Sc2Pd2Sn intermetallic [P4/mbm], Sb atom occupying a Sn lattice site (Sb_Sn), sublattice concentration 1/6 by HSE06 => D(E) averaged from about 0.4 eV below to about 0.4 eV above EF 0.424 states/eV per atom